Calculated properties

Within r2SCAN shifted to the HSE06 gap, CeCd3P3 (P63/mmc) is found to have a calculated offset of the absorption onset above the band gap of 0.04 eV, a photon energy hν at the 10 per micron onset of direct absorption of 2.30 eV, a coefficient of direct absorption for 589 nm light of 8.1 per μm and an ideal solar cell efficiency for a 0.5 μm thick absorber with direct absorption only of 26.7 %. Within r2SCAN shifted to the HSE06 gap, MgCdS2 (I41/amd) is found to have a calculated offset of the absorption onset above the band gap of 1.59 eV, a photon energy hν at the 10 per micron onset of direct absorption of 3.81 eV, a coefficient of direct absorption for 589 nm light of 0.00 per μm and an ideal solar cell efficiency for a 0.5 μm thick absorber with direct absorption only of 0.8 %. C16H11NO3 (P-1) was studied in r2SCAN+rVV10 shifted to the HSE06 gap, where its calculated offset of the absorption onset above the band gap equals 0.04 eV, its photon energy hν at the 10 per micron onset of direct absorption equals 1.53 eV, its coefficient of direct absorption for 589 nm light equals 9.1 per μm and its ideal solar cell efficiency for a 0.5 μm thick absorber with direct absorption only equals 31.5 %. Mg2AgTlS4 (I-42m) was studied in r2SCAN shifted to the HSE06 gap, where its calculated offset of the absorption onset above the band gap equals 0.02 eV, its photon energy hν at the 10 per micron onset of direct absorption equals 2.73 eV, its coefficient of direct absorption for 589 nm light equals 1.9 per μm and its ideal solar cell efficiency for a 0.5 μm thick absorber with direct absorption only equals 21.0 %. Within r2SCAN+rVV10 shifted to the HSE06 gap, SnCuYTe3 (Pnma) is found to have a calculated offset of the absorption onset above the band gap of 0.57 eV, a photon energy hν at the 10 per micron onset of direct absorption of 2.02 eV, a coefficient of direct absorption for 589 nm light of 12 per μm and an ideal solar cell efficiency for a 0.5 μm thick absorber with direct absorption only of 17.3 %. Within r2SCAN+rVV10 shifted to the HSE06 gap, ReLiNaBr6 (P-31c) is found to have a calculated offset of the absorption onset above the band gap of 0.10 eV, a photon energy hν at the 10 per micron onset of direct absorption of 2.99 eV, a coefficient of direct absorption for 589 nm light of 0.00 per μm and an ideal solar cell efficiency for a 0.5 μm thick absorber with direct absorption only of 6.4 %. Within r2SCAN+U shifted to the HSE06 gap, Fe4CoMgO8 (R3m) is found to have a calculated offset of the absorption onset above the band gap of 0.87 eV, a photon energy hν at the 10 per micron onset of direct absorption of 3.74 eV, a coefficient of direct absorption for 589 nm light of 0.00 per μm and an ideal solar cell efficiency for a 0.5 μm thick absorber with direct absorption only of 3.5 %. Li3FeO4 (P2/c) was studied in r2SCAN+U shifted to the HSE06 gap, where its calculated offset of the absorption onset above the band gap equals 0.18 eV, its photon energy hν at the 10 per micron onset of direct absorption equals 2.96 eV, its coefficient of direct absorption for 589 nm light equals 0.00 per μm and its ideal solar cell efficiency for a 0.5 μm thick absorber with direct absorption only equals 6.8 %.